Simulation summary

PBEsol run on MnFe3PtPd in Pmm2, (110) surface, 4.3 Å film finished: net magnetic moment = 2.21 μB/atom
HSE06 run on wadsleyite (Mg2SiO4) in #74, Te_Mg (site 2 of 3), 1 in 16 finished: calculated widest gap near the Fermi level = 3.136 eV, calculated gap between filled and empty levels = 3.136 eV; vs measured: undoped Mg2SiO4 (forsterite, Pnma): band gap 8.7 eV (300 K, normal-incidence specular reflectance)